| compound | system | method | ionization potential [eV] |
|---|---|---|---|
| GaSbBr6 | 2D sheet, in-plane εxx = εyy = +6% | GGA-PBE | 6.99 |